Within harmonic transition-state theory on rev-vdW-DF2, the reaction Ir(CH2CHCCH2)(Cp)* → Ir(Cp)* + CH2CHCCH2* on Ir(211) (remark: this method missed its lab check on barriers) is found to have a log10(kf/s⁻¹) at 200 °C of 9.6, a log10(kf/s⁻¹) at 300 °C of 10.3, a log10(kf/s⁻¹) at 400 °C of 10.9 and a log10 of the reverse rate coefficient in s⁻¹ per surface site at 300 °C, for unit coverages of the reacting species of 6.8.
Within harmonic transition-state theory on RPBE//rev-vdW-DF2, the H-transfer step from adsorbed RuO(OH) to the Ru(10-11) surface, RuO(OH)* → RuO2* + H* is found to have a log10(kf/s⁻¹) at 200 °C of 4.4, a log10(kf/s⁻¹) at 300 °C of 6.0, a log10(kf/s⁻¹) at 400 °C of 7.1 and a log10 of the reverse rate coefficient in s⁻¹ per surface site at 300 °C, for unit coverages of the reacting species of 3.3.
the reaction Rh(acac)(cod)* → Rh(CH3C(O)CHC(CH2)O)(cod)* + H* on Rh(211) (acac: acetylacetonate, cod: 1,5-cyclooctadiene) was studied in harmonic transition-state theory on rev-vdW-DF2 (remark: this method missed its lab check on barriers), where its log10(kf/s⁻¹) at 200 °C equals 8.6, its log10(kf/s⁻¹) at 300 °C equals 9.3, its log10(kf/s⁻¹) at 400 °C equals 9.8, its log10 of the reverse rate coefficient in s⁻¹ per surface site at 300 °C, for unit coverages of the reacting species equals -1.5 and its log10 of the fraction of gas-phase collisions with the surface that lead to reaction at 300 °C equals 0.0.
the reaction between surface-bound IrCl(CO)3 and Al that leaves Ir(CO)3 and AlCl adsorbed on an IrAl(110) surface terminated by both aluminum and iridium was studied in harmonic transition-state theory on RPBE//rev-vdW-DF2 (remark: only an estimate, as no saddle converged), where its log₁₀(k1/s⁻¹), forward step, per site with θ = 1 for each adsorbed reactant, T = 200 °C equals 13.0, its log₁₀(k1/s⁻¹), forward step, per site with θ = 1 for each adsorbed reactant, T = 300 °C equals 13.1, its log₁₀(k1/s⁻¹), forward step, per site with θ = 1 for each adsorbed reactant, T = 400 °C equals 13.1 and its log10 of the reverse rate coefficient in s⁻¹ per surface site at 300 °C, for unit coverages of the reacting species equals -7.1.
Within harmonic transition-state theory on optB88-vdW//rev-vdW-DF2, the reaction COH* → CO* + H* on Al-terminated γ-TiAl(110) (remark: the same calculation in rev-vdW-DF2 missed its lab check on barriers) is found to have a log10(kf/s⁻¹) at 200 °C of 7.1, a log10(kf/s⁻¹) at 300 °C of 8.1, a log10(kf/s⁻¹) at 400 °C of 8.9 and a log10 of the reverse rate coefficient in s⁻¹ per surface site at 300 °C, for unit coverages of the reacting species of -1.1.
Within harmonic transition-state theory on RPBE//rev-vdW-DF2, the reaction Mo(CH2CHCH2)Cp(CO)2* → MoCp(CO)2* + CH2CHCH2* on Mo(110) precovered with 4.6 H per nm² (1.75 nm² cell) (remark: a bond is so stretched that an adsorbate may be little more than its pieces; an adsorbed state may be short-lived; only an estimate, as no saddle converged; may be too fast, as any rise to the separated fragments isn't counted) is found to have a log10(kf/s⁻¹) at 200 °C of 11.3, a log10(kf/s⁻¹) at 300 °C of 11.5 and a log10(kf/s⁻¹) at 400 °C of 11.7.
Within harmonic transition-state theory on rev-vdW-DF2, the reaction CH3C(CH2)(CH3)N* → CH3C(CH2)CH3* + N* on Mo/N-terminated β-Mo2N(001) (remark: this method missed its lab check on barriers) is found to have a log10(kf/s⁻¹) at 200 °C of 5.5, a log10(kf/s⁻¹) at 300 °C of 7.0, a log10(kf/s⁻¹) at 400 °C of 8.1 and a log10 of the reverse rate coefficient in s⁻¹ per surface site at 300 °C, for unit coverages of the reacting species of 2.4.
Within harmonic transition-state theory on r²SCAN+rVV10//rev-vdW-DF2, Cl transfer from ScCp2Cl* to AlCl2* to form ScCp2* and AlCl3* on Al/Sc-terminated Al3Sc(111) (remark: the same calculation in rev-vdW-DF2 missed its lab check on barriers) is found to have a log₁₀(k1/s⁻¹), forward step, per site with θ = 1 for each adsorbed reactant, T = 200 °C of 7.6, a log₁₀(k1/s⁻¹), forward step, per site with θ = 1 for each adsorbed reactant, T = 300 °C of 8.5, a log₁₀(k1/s⁻¹), forward step, per site with θ = 1 for each adsorbed reactant, T = 400 °C of 9.1 and a log10 of the reverse rate coefficient in s⁻¹ per surface site at 300 °C, for unit coverages of the reacting species of 10.7.
dissociation of adsorbed AlH3F into AlH3* and F* on Al-terminated Al3Ta(110) was studied in harmonic transition-state theory on r²SCAN+rVV10//rev-vdW-DF2 (remark: the same calculation in rev-vdW-DF2 missed its lab check on barriers; only an estimate, as no saddle converged), where its log10(kf/s⁻¹) at 200 °C equals 10.1, its log10(kf/s⁻¹) at 300 °C equals 10.6, its log10(kf/s⁻¹) at 400 °C equals 11.0 and its log10 of the reverse rate coefficient in s⁻¹ per surface site at 300 °C, for unit coverages of the reacting species equals 10.9.
the surface reaction Al(CH3)3Cl(ads) + WCl4(ads) → Al(CH3)2Cl(ads) + W(CH3)Cl4(ads) on W(110) was studied in harmonic transition-state theory on optB88-vdW//rev-vdW-DF2 (remark: the same calculation in rev-vdW-DF2 missed its lab check on barriers; a bond is so stretched that an adsorbate may be little more than its pieces; the barrier may be far too high, as the path may not begin at the reactant's lowest pose; the path may not begin at the reactant's pose; only an estimate, as no saddle converged), where its log₁₀(k1/s⁻¹), forward step, per site with θ = 1 for each adsorbed reactant, T = 200 °C equals -2.0, its log₁₀(k1/s⁻¹), forward step, per site with θ = 1 for each adsorbed reactant, T = 300 °C equals 0.8 and its log₁₀(k1/s⁻¹), forward step, per site with θ = 1 for each adsorbed reactant, T = 400 °C equals 2.8.
the reaction Al(Me-amd)(CH3)* → Al(Me-amd)* + CH3* on Al-terminated RuAl(100) (Me-amd: N,N'-dimethylacetamidinate) was studied in harmonic transition-state theory on rev-vdW-DF2 (remark: this method missed its lab check on barriers), where its log10(kf/s⁻¹) at 200 °C equals 1.6, its log10(kf/s⁻¹) at 300 °C equals 3.7, its log10(kf/s⁻¹) at 400 °C equals 5.2 and its log10 of the reverse rate coefficient in s⁻¹ per surface site at 300 °C, for unit coverages of the reacting species equals 6.3.
Within harmonic transition-state theory on rev-vdW-DF2, the reaction NH2* → NH* + H* on Si-terminated C54-TiSi2(111) (remark: this method missed its lab check on barriers) is found to have a log10(kf/s⁻¹) at 200 °C of 2.9, a log10(kf/s⁻¹) at 300 °C of 4.7, a log10(kf/s⁻¹) at 400 °C of 6.0 and a log10 of the reverse rate coefficient in s⁻¹ per surface site at 300 °C, for unit coverages of the reacting species of 4.1.
Within harmonic transition-state theory on RPBE//rev-vdW-DF2, the elementary step SiH2SiH2_ad → 2 SiH2_ad on Si-terminated NiSi2(111) is found to have a log10(kf/s⁻¹) at 200 °C of 0.8, a log10(kf/s⁻¹) at 300 °C of 2.9, a log10(kf/s⁻¹) at 400 °C of 4.3 and a log10 of the reverse rate coefficient in s⁻¹ per surface site at 300 °C, for unit coverages of the reacting species of 7.3.
the surface reaction SiClOC(CH3)(CHC(CH3)(O))(ads) → acac(ads) + SiCl(ads) on MnP-type RhSi(011) with Si termination (lattice parameters b < a < c) (acac: acetylacetonate) was studied in harmonic transition-state theory on RPBE//rev-vdW-DF2, where its log10(kf/s⁻¹) at 200 °C equals 3.2, its log10(kf/s⁻¹) at 300 °C equals 5.3, its log10(kf/s⁻¹) at 400 °C equals 6.7 and its log10 of the reverse rate coefficient in s⁻¹ per surface site at 300 °C, for unit coverages of the reacting species equals 12.7.
Within harmonic transition-state theory on RPBE//rev-vdW-DF2, the reaction NbH2Cp2* → NbHCp2* + H* on Si-terminated NbSi2(10-12) is found to have a log10(kf/s⁻¹) at 200 °C of 9.0, a log10(kf/s⁻¹) at 300 °C of 9.8, a log10(kf/s⁻¹) at 400 °C of 10.3 and a log10 of the reverse rate coefficient in s⁻¹ per surface site at 300 °C, for unit coverages of the reacting species of 9.9.
the reaction Co(EtCp)2* + H* → Co(EtCp)* + EtCpH* on Si-terminated CoSi2(111) (EtCpH: 1-ethylcyclopentadiene) was studied in harmonic transition-state theory on r²SCAN+rVV10//rev-vdW-DF2 (remark: the same calculation in rev-vdW-DF2 missed its lab check on barriers; the path may rise further; only an estimate, as no saddle converged), where its log₁₀(k1/s⁻¹), forward step, per site with θ = 1 for each adsorbed reactant, T = 200 °C equals -8.2, its log₁₀(k1/s⁻¹), forward step, per site with θ = 1 for each adsorbed reactant, T = 300 °C equals -4.4, its log₁₀(k1/s⁻¹), forward step, per site with θ = 1 for each adsorbed reactant, T = 400 °C equals -1.7 and its log10 of the reverse rate coefficient in s⁻¹ per surface site at 300 °C, for unit coverages of the reacting species equals -15.6.
Within harmonic transition-state theory on r²SCAN+rVV10//rev-vdW-DF2, the Cl-transfer step from adsorbed SiCl(CH3)3 to the Cu(111) surface, SiCl(CH3)3* → Si(CH3)3* + Cl* (remark: the same calculation in rev-vdW-DF2 missed its lab check on barriers) is found to have a log10(kf/s⁻¹) at 200 °C of 1.8, a log10(kf/s⁻¹) at 300 °C of 3.6, a log10(kf/s⁻¹) at 400 °C of 4.9, a log10 of the reverse rate coefficient in s⁻¹ per surface site at 300 °C, for unit coverages of the reacting species of 0.2 and a log10 of the fraction of gas-phase collisions with the surface that lead to reaction at 300 °C of -7.2.
Within harmonic transition-state theory on optB88-vdW//rev-vdW-DF2, the reaction SiFCH3* → SiCH3* + F* on Si-terminated tetragonal MoSi2(112) (remark: the same calculation in rev-vdW-DF2 missed its lab check on barriers) is found to have a log10(kf/s⁻¹) at 200 °C of 5.2, a log10(kf/s⁻¹) at 300 °C of 6.5 and a log10(kf/s⁻¹) at 400 °C of 7.4.
Within harmonic transition-state theory on RPBE//rev-vdW-DF2, the elementary step C2H4_ad → 2 CH2_ad on Si-terminated Mo3Si(110) is found to have a log10(kf/s⁻¹) at 200 °C of 2.5, a log10(kf/s⁻¹) at 300 °C of 4.3, a log10(kf/s⁻¹) at 400 °C of 5.6, a log10 of the reverse rate coefficient in s⁻¹ per surface site at 300 °C, for unit coverages of the reacting species of 6.3 and a log10 of the fraction of gas-phase collisions with the surface that lead to reaction at 300 °C of -11.5.
Within harmonic transition-state theory on r²SCAN+rVV10//rev-vdW-DF2, the H2O* + Cl* -> HCl* + OH* step on the Al-terminated Al3Ti(110) slab (remark: the same calculation in rev-vdW-DF2 missed its lab check on barriers; a lower minimum lies just before the saddle) is found to have a log₁₀(k1/s⁻¹), forward step, per site with θ = 1 for each adsorbed reactant, T = 200 °C of 6.3, a log₁₀(k1/s⁻¹), forward step, per site with θ = 1 for each adsorbed reactant, T = 300 °C of 7.2 and a log₁₀(k1/s⁻¹), forward step, per site with θ = 1 for each adsorbed reactant, T = 400 °C of 7.9.